DFT results

La₂Bi₂O₄I₃Br (space group I4mm, #107) by evGW0@r2SCAN -> computed band gap 3.24 eV
Zr₃Ni₄Bi₂Sb₂ (space group I-42m, #121) by PBEsol+DMFT -> largest lasting moment of a d shell in the paramagnet 0.000 μB, largest instantaneous moment of a d shell 0.976 μB
KCdSbCl₆ (space group P312, #149) by DFT-HSE06 -> computed band gap 4.28 eV
ZrVSnSe₆ (space group Cm, #8), 2D slab, 2 monolayers by rVV10 -> work function 5.68 eV
Ru4Ag2CuNi5 (space group Cm) by DFT-r2SCAN -> density of states within about 0.4 eV of the Fermi level 0.907 states/eV per atom, spin polarisation near the Fermi level -14.67 %, largest spin moment on one atom 1.469 μB
SnSe (tin selenide) (space group I4/mmm, #139), (110)-oriented surface, film 9.1 angstroms in thickness by DFT-PBEsol -> density of states within about 0.2 eV of the Fermi level 0.130 states/eV per atom
LiI (space group Fm-3m), (110) surface, 10.5 Å film by sX-LDA -> ionization potential 6.41 eV [observed: LiI (Fm-3m): ionisation energy 7.3 eV (photoemission threshold)]
(11-20) Ba₂H₃I surface (space group P-3m1, #164), film 11.1 angstroms in thickness by DFT-HSE06 -> ionization potential 4.18 eV
AgCu₉ (space group Pmmm, #47) by TM -> density of states within about 0.4 eV of the Fermi level 0.297 states/eV per atom
(010) Hf₂Au₈Zn surface (space group Immm, #71), film 9.8 angstroms in thickness by DFT-PBEsol -> work function 4.92 eV
SiP (space group Pnnm) by DFT-PBEsol -> onset of strong absorption (10 per μm) 1.575 eV, reflectance at 589 nm 43.38 %, refractive index at 589 nm 4.445, extinction coefficient at 589 nm 1.324, refractive index at 193 nm 1.344, extinction coefficient at 193 nm 2.640
(10-10) Y₃AsS₂ surface (space group P-3m1, #164), film 10.2 angstroms in thickness by SOGGA -> work function 3.36 eV
YMoO₃ (space group Pnma, #62) by DFT (LDA) (remark: not the ground state) -> density of states within about 0.4 eV of the Fermi level 0.656 states/eV per atom, spin polarisation near the Fermi level 11.64 %, largest spin moment on one atom 0.692 μB
Ga₂Al₂P₃As (space group P1, #1), neutral Ga-on-P antisite (Ga_{P}) (site 6 of 6), 32-atom host supercell, chemical potentials taken from the elemental phases by DFT-HSE06 (remark: doubtful: it includes the strain energy of another functional's geometry) -> formation energy 4.00 eV
Cu₂CoTi₃S₈ (space group R-3m, #166), P-on-S substitution (P_{S}) (next to 1 Cu and 3 Ti), on 1 of 16 sublattice sites by optPBE-vdW (remark: doubtful: it includes the strain energy of another functional's geometry) -> substitution energy 1.59 eV
(101) LaInOSe₂ surface (space group P4/nmm, #129), film 7.8 angstroms in thickness by BLYP -> ionization potential 3.71 eV
AuGa₂Se₄ (space group P-42m, #111), Fe-on-Ga substitution (Fe_{Ga}), on 1 of 8 sublattice sites by DFT-r2SCAN -> substitution energy 1.63 eV
CoNiAs (space group Pnma, #62) by v2-sregTM -> density of states within about 0.4 eV of the Fermi level 0.625 states/eV per atom
WMo₂Ru₅ (space group Fmm2, #42) by DFT-r2SCAN -> lattice constant a 5.521 Å, lattice constant b 8.812 Å, lattice constant c 9.419 Å
ScHf₂ZrN₄ (space group P2/m, #10), C-on-N substitution (C_{N}) (next to 3 Hf, 1 Sc and 2 Zr), on 1 of 16 sublattice sites by DFT-PBEsol -> substitution energy 1.76 eV
MgIn₂ (space group C2/c, #15) by DFT-r2SCAN -> shortest distance between two atoms 3.103 Å
1T-palladium ditelluride, Cr-on-Pd substitution (Cr_{Pd}), on 1 of 9 sublattice sites by DFT-PBEsol -> density of states within about 0.4 eV of the Fermi level 0.466 states/eV per atom, spin polarisation near the Fermi level 2.10 %, net spin moment of the cell 2.958 μB, largest spin moment on one atom 2.859 μB
Hf₃ZrSe₆Te₂ (space group P2/m, #10), neutral Se interstitial (Seᵢ), supercell size: 24 atoms by rev-vdW-DF2 -> density of states within about 0.4 eV of the Fermi level 0.131 states/eV per atom
VB₃ (space group R-3m, #166) by DFT-PBEsol -> lowest optical phonon at the zone centre (negative if imaginary) 229.7 cm⁻¹
ScInO3 (space group R3), neutral In vacancy (site 2 of 2), 40-atom cell, from the pure elements by DFT-HSE06 -> formation energy 7.95 eV
MnCr₂WO₈ (space group Cmmm, #65), neutral Cr vacancy (V_{Cr}), supercell size: 24 atoms by DFT-r2SCAN (remark: not the ground state) -> mean outward shift of the defect site's first shell of neighbours 0.148 Å, largest shift of a host atom 0.266 Å
TiSn3S8 (space group P3m1) by EV93 -> computed widest gap near the Fermi level 0.744 eV, computed gap between filled and empty levels 0.744 eV
PdAg₅ (space group Cmmm, #65) by PET-OMat-S (machine-learned potential) -> volume 17.3 Å³ per atom
Ba2CoSi2O7 (space group P-421m), Sr substituting for Ba, 25% Sr by DFT-r2SCAN -> net spin moment of the cell 6 μB, largest spin moment on one atom 2.560 μB
Zr₅Si₄ (space group P6₃/mcm, #193), As-on-Si substitution (As_{Si}) (13-fold site), on 1 of 16 sublattice sites by r2SCAN+SOC -> density of states within about 0.4 eV of the Fermi level 0.442 states/eV per atom
K₄IrO₄ (space group C2/m, #12), N-on-O substitution (N_{O}), on 1 of 16 sublattice sites by DFT-HSE06 -> lattice constant a 9.255 Å, lattice constant b 6.337 Å, lattice constant c 6.222 Å, mean distance from the doped site to its nearest neighbour 1.690 Å, change in volume per atom 0.222 %
NbVB (space group I4/mmm), (100) surface, 9.9 Å film by optB88-vdW (remark: doubtful: it includes the strain energy of another functional's geometry) -> surface energy 3.38 J/m²